Simulation summary

According to RPBE//r2SCAN+rVV10, the etch step (*N)2(*NH)Si(OH) + HCl(g) → (*N)2(*NH)SiCl + H2O(g) (HCl replacing OH) on (0001) face of beta-Si3N4 carrying 6.0 NH2 and 6.0 NH groups per square nanometer (in-plane cell area of 1.50 nm²) (remark: not checked against measurements; a proton is already shared or passed in the adsorbed state) has an adsorption energy ΔE_ads of the unreacted species (more negative = more strongly bound) of -0.41 eV.
At the HSE06-D3(BJ)//r2SCAN+rVV10 level, the reaction O-Hf(C5H5)(NMe2)2* + N2H4 → O-Hf(C5H5)(NMe2)(NHNH2)* + HNMe2 (co-reactant's ligand exchange; following O-H* + HfCp(NMe2)3 → O-Hf(C5H5)(NMe2)2* + HNMe2; the grafted Hf is bonded to one O of the surface) on hydroxylated (101) surface of α-cristobalite SiO2, 4.9 OH nm⁻², all single silanols (surface supercell of 1.63 nm²) (remark: not checked against measurements) shows an E_ads of the unreacted molecule (negative = bound) of -0.88 eV, a reaction energy with both reactants and products at infinite separation of -0.45 eV, a ΔE_rxn from the separated reactants to the adsorbed products, prior to desorption of -0.53 eV and an energy cost of desorbing the gaseous product from the surface of 0.09 eV.
According to RPBE//r2SCAN+rVV10, the reaction Ga(CH3)3(g) → Ga(CH3)2* + CH3* (dissociative adsorption; Ga(CH3)2 goes to the As atom and CH3 to the Ga atom) at two bonded surface atoms (bare Ga and bare As) on clean GaAs(110), strained by −3.0% in its plane (1.27 nm² cell) (remark: not checked against measurements) has an E_ads of the unreacted molecule (negative = bound) of 0.32 eV and a product energy referenced to the separated reactants of 0.03 eV.
According to HSE06-D3(BJ)//r2SCAN+rVV10, the etch step (*Si)(*SiH)2Si(OCH3) + HCl(g) → (*Si)(*SiH)SiCl(OCH3) + *SiH2 (HCl breaking the Si-Si chain bond) on H-covered Si(110) with one adatom bound to each topmost Si (in-plane cell area of 1.25 nm²) (remark: not checked against measurements) has an adsorption energy ΔE_ads of the unreacted species (more negative = more strongly bound) of -0.25 eV and a relative energy of the product (separated reactants = 0) of 0.26 eV.
According to rev-vdW-DF2//r2SCAN+rVV10, the ligand transfer O* + PCl3 → O-PCl2* + Cl*, which hands Cl to a top Al atom (originally bonded to 3 O) on bare a-Al2O3 slab (cell area 1.11 nm²) (remark: not checked against measurements; one patch of a glass that a learned potential made) has an adsorption energy E_ads prior to reaction, with negative values for exothermic adsorption of -0.74 eV, an energy of reaction, separated reactants to product of -2.02 eV and a reaction energy from the separated reactants to the product, at the best site found of -2.27 eV.
At the RPBE//r2SCAN+rVV10 level, the ligand transfer O* + NbCl5 → O-NbCl4* + Cl*, which hands Cl to a top Mg atom (originally bonded to 5 O) on bare MgO(100) (1.41 nm² cell) (remark: not checked against measurements) shows an adsorption energy E_ads prior to reaction, with negative values for exothermic adsorption of -1.01 eV.
According to RPBE//r2SCAN+rVV10, the reaction SiH2Cl2 → SiH2Cl* + Cl* (dissociative adsorption) on bare Al(111) (1.10 nm² cell) (remark: not checked against measurements) has an E_ads of the unreacted molecule (negative = bound) of 0.04 eV, a product energy referenced to the separated reactants of 0.02 eV and a reaction energy at the most stable site found, from separated reactants to product of -0.11 eV.
According to RPBE//r2SCAN+rVV10, the ligand transfer F* + BI3 → I* + BFI2, which hands I to a top Zn atom (originally bonded to 4 F and 1 O) on fluorinated hexagonal wurtzite (P6_3mc) ZnO(10-10) with 11.9 F/nm² (cell area 1.34 nm²) (remark: not checked against measurements; the surface is metastable, as it has a lower form) has an adsorption energy E_ads prior to reaction, with negative values for exothermic adsorption of 0.23 eV, a ΔE_rxn (separated reactants → adsorbed products, before desorption) of 0.12 eV and a reaction energy with the surface in its lowest-energy configuration found, separated reactants to separated products of -1.24 eV.
According to RPBE//r2SCAN+rVV10, the ligand transfer F* + TiBr4 → Br* + TiFBr3, which hands Br to a top La atom (originally bonded to 9 F) on LaF3(0001) (1.33 nm² cell) (remark: not checked against measurements) has an adsorption energy E_ads prior to reaction, with negative values for exothermic adsorption of 0.31 eV.
According to HSE06-D3(BJ)//r2SCAN+rVV10 with a ωB97M-V cluster correction, the etch step (*Ge)GeH3 + HCl(g) → *GeH + GeH3Cl(g) (HCl breaking the last Ge-Ge back bond) on H-covered Ge(111) with one adatom bound to each topmost Ge (in-plane cell area of 1.25 nm²) (remark: not checked against measurements) has an adsorption energy ΔE_ads of the unreacted species (more negative = more strongly bound) of -0.14 eV, an E_rxn (non-interacting products minus non-interacting reactants) of -0.02 eV, a ΔE (separated reactants → adsorbed products) of -0.29 eV and an energy required to desorb the volatile reaction product of 0.27 eV.
At the r2SCAN+rVV10 level, the reaction BH3(g) → BH2* + H* (dissociative adsorption; BH2 goes to the Ge atom and H to the Si atom) at the two atoms of one dimer (bare Si and bare Ge) on clean Si0.5Ge0.5(001)-(2×1) surface, pseudomorphically strained to Si (−2.0% strain) (surface supercell of 2.36 nm²) (remark: not checked against measurements; one random arrangement of the alloy) shows an E_ads of the unreacted molecule (negative = bound) of -1.78 eV.
According to ωB97M-V//r2SCAN+rVV10, the reaction O-H* + GaI3 → O-GaI2* + HI (first ligand exchange) on hydroxylated (010) surface of β-Ga2O3 with terminal and bridging OH densities of 5.8 and 5.8 nm⁻², respectively (surface supercell of 1.37 nm²) (remark: not checked against measurements) has an E_ads of the unreacted molecule (negative = bound) of -1.79 eV, a reaction energy with both reactants and products at infinite separation of -1.10 eV, a ΔE_rxn from the separated reactants to the adsorbed products, prior to desorption of -1.08 eV and an energy cost of desorbing the gaseous product from the surface of -0.02 eV.
According to r2SCAN+rVV10, the etch step CH3F(g) → CH3 (on 1 Ni) + F (on 1 Ni) (CH3F breaking its C-F bond) on adsorbate-free NiO(100) (cell area 1.38 nm²) (remark: not checked against measurements; no Hubbard U) has an adsorption energy E_ads prior to reaction, with negative values for exothermic adsorption of -0.49 eV and an energy of reaction, separated reactants to product of 0.47 eV.
According to HSE06-D3(BJ)//r2SCAN+rVV10, the reaction Zn(C2H5)2(g) + NH2* → NH(ZnC2H5)* + C2H6(g) (exchange with a surface group; the two bonds swap partners) at a surface Ga atom on H-passivated GaN(0001), except at the reaction site (θ_H = 0.75 ML, neighbouring Ga site occupied by H, cell area 1.05 nm²) (remark: not checked against measurements; the surface rearranged as it relaxed) has an E_ads of the unreacted molecule (negative = bound) of -0.87 eV, a reaction energy with both reactants and products at infinite separation of -0.76 eV, a ΔE_rxn from the separated reactants to the adsorbed products, prior to desorption of -1.31 eV and an energy cost of desorbing the gaseous product from the surface of 0.55 eV.
At the HSE06-D3(BJ)//r2SCAN+rVV10 level, the reaction NH3(g) → NH2* + H* (dissociative adsorption; NH2 goes to the Ge atom and H to the Sn atom) at neighbouring atoms of two dimers in one row (bare Ge and bare Sn) on clean Ge(001)-(2×1) surface (surface supercell of 2.56 nm²) (remark: not checked against measurements) shows an E_ads of the unreacted molecule (negative = bound) of -1.18 eV and a product energy referenced to the separated reactants of -0.30 eV.
According to rev-vdW-DF2//r2SCAN+rVV10, the reaction PH3(g) + Cl* → PH2* + HCl(g) (exchange with a surface group; the molecule's H atom bonds to the surface group's Cl atom, and the rest of the molecule stays on the surface) at a surface In atom on otherwise bare InSb(110) (H on an adjacent Sb, 1.80 nm² surface cell) (remark: not checked against measurements) has an E_ads of the unreacted molecule (negative = bound) of -0.68 eV, a reaction energy with both reactants and products at infinite separation of 0.91 eV, an energy of reaction from isolated reactants to isolated products, at the best site identified of 0.72 eV, a ΔE_rxn from the separated reactants to the adsorbed products, prior to desorption of 0.42 eV and an energy cost of desorbing the gaseous product from the surface of 0.48 eV.
According to RPBE//r2SCAN+rVV10, the ligand transfer F* + AlCl2(CH3) → Cl* + AlFCl(CH3), which hands Cl to a top Hf atom (originally bonded to 5 F and 3 O) on fluorinated monoclinic HfO2(-111), with 18.3 F per nm² (1.31 nm² cell) (remark: not checked against measurements; the starting site has a lower form; the surface is metastable, as it has a lower form) has an adsorption energy E_ads prior to reaction, with negative values for exothermic adsorption of 0.05 eV and a reaction energy with the surface in its lowest-energy configuration found, separated reactants to separated products of 0.33 eV.
At the r2SCAN+rVV10 level, the reaction Cu(acac)2 → Cu(acac)* + acac* (dissociative adsorption) on Ir(111) clean surface (surface supercell of 1.02 nm²) (remark: not checked against measurements; a bond of the adsorbed molecule has already changed) shows an E_ads of the unreacted molecule (negative = bound) of -3.15 eV.
At the HSE06-D3(BJ)//r2SCAN+rVV10 level, the etch step (*N)(*O)2Si(OH) + H2O(g) → (*N)(*O)Si(OH)2 + *OH (H2O breaking the Si-O back bond) on NH2/OH/NH-terminated a-Si2N2O (1.7, 3.4 and 3.4 groups/nm², respectively) (reaction site: Si, initial bonds to O: 1.62, 1.63 and 1.63 Å, to N: 1.71 Å, bond broken: 1.63 Å, cell area: 1.18 nm²) (remark: not checked against measurements; one patch of a glass that a learned potential made; one site of one small amorphous model; the surface is metastable, as it has a lower form) shows an adsorption energy ΔE_ads of the unreacted species (more negative = more strongly bound) of -0.95 eV and a reaction energy from separated reactants to product at the most favorable site found of -0.32 eV.
At the ωB97M-V//r2SCAN+rVV10 level, the reaction Al(CH3)3(g) + H* → Al(CH3)2* + CH4(g) (exchange with a surface group; the two bonds swap partners) at a surface Si atom on 3C-SiC(001) 2×1 covered by H (surface supercell of 1.52 nm²) (remark: not checked against measurements) shows an E_ads of the unreacted molecule (negative = bound) of -0.56 eV, a reaction energy with both reactants and products at infinite separation of -0.49 eV, a ΔE_rxn from the separated reactants to the adsorbed products, prior to desorption of -0.68 eV and an energy cost of desorbing the gaseous product from the surface of 0.19 eV.
At the HSE06-D3(BJ)//r2SCAN+rVV10 level, the ligand transfer F* + SiI(CH3)3 → I* + SiF(CH3)3, which hands I to the added Al atom (originally bonded to 5 F) on α-AlF3(01-12) with one added AlF3 unit (1.92 nm² cell) (remark: not checked against measurements) shows an adsorption energy E_ads prior to reaction, with negative values for exothermic adsorption of -1.05 eV, a ΔE_rxn (separated reactants → adsorbed products, before desorption) of -0.66 eV and a reaction energy with the surface in its lowest-energy configuration found, separated reactants to separated products of -0.04 eV.
At the ωB97M-V//r2SCAN+rVV10 level, the reaction B(C2H5)3(g) → B(C2H5)2* + C2H5* (dissociative adsorption; B(C2H5)2 goes to the N rest atom and C2H5 to the Al adatom) at an adatom and the nearest rest atom (bare Al and bare N) on clean AlN(000-1) with a 2×2 Al-adatom reconstruction (surface supercell of 1.00 nm²) (remark: not checked against measurements) shows an E_ads of the unreacted molecule (negative = bound) of -1.82 eV and a product energy referenced to the separated reactants of -3.45 eV.